DFT results

Crystal  Space group  Theory  Volume [A^3/atom]
BaPdAgIn  R3m, no. 160  DFT (PBEsol)  26